Computed values

formula  case  theory  remark  EB(In 3d) − ⟨EB(In 3d, defect-free film)⟩ [eV]
low-density amorphous InGaZnO₄ (5.24 g/cm³)  In atom (neighbours O at 2.10, 2.10, 2.11 and 2.15 Å; H at 1.85 Å; nearest metal Zn at 3.25 Å; 1.85 Å from the defect) at interstitial H (charge -1; as H on metal; nearest metals In at 1.9 Å, In at 2.1 Å, Ga at 3.1 Å, Zn at 3.3 Å and Zn at 3.5 Å)  HSE06 ΔSCF on r2SCAN geometries  not checked against measurements; a learned potential made the glass; usually not the lowest form at this charge; without the cell's charged background, about 0.2 eV higher per unit of positive charge  -0.44